## TaKF6 (R-3, rhombohedral)
PET-MAD-S 1.6+D3(BJ) (machine-learned potential) results
ΔE_f: -3.5 eV atom⁻¹

## Mg2RuSc2 (I4/mmm, tetragonal)
r2SCAN+SOC results
ΔE_f: -0.4 eV atom⁻¹

## SnSrO2 (Pmmn, orthorhombic)
r²SCAN results
ΔE_f: -2.2 eV atom⁻¹

## Sc4Se3S (Pm-3m)
GGA-PBEsol results
ΔE_f: -1.7 eV atom⁻¹